Calculations on thermal ALD of NiAl on Al/Ni-terminated NiAl(110) from Ni(iPr-amd)2, then AlH3(N(CH3)3) (doses: 10 Pa for 2 s then 100 Pa for 10 s, with 5 s purges, iPr-amd: N,N'-diisopropylacetamidinate) with a mean-field microkinetic model on r²SCAN+rVV10//rev-vdW-DF2 (worse than guessing on published processes) (remark: this model missed its lab check; the precursor already loosens a ligand as it lands; the model has no sink for the precursor's carbon, so any that stays limits growth; no growth of NiAl, with solid AlN favoured; that may be false, as this functional puts deposition too far uphill; the co-reactant alone keeps depositing its own metal; not yet steady) yield a net Al growth per cycle (100 °C) of 0.19 atoms/nm² and a net Ni growth per cycle (100 °C) of 0.00 atoms/nm².